Si(111) with a full monolayer of CH3 in on-top sites, O atom (bonded to 2 Si of the surface; one of 2 alike) of reacted RuO4 (split into HORu (with H from the slab, on C) and 3 × O (on Si)), at a coverage of 0.87/nm²
functional: r2SCAN+rVV10
remark: other products may be lower
shortest O–Si_surf bond distance: 1.60 Å
maximum bond length r_max(O–Si_surf): 1.66 Å
vertical position with respect to the top non-H surface atom prior to adsorption: -2.4 Å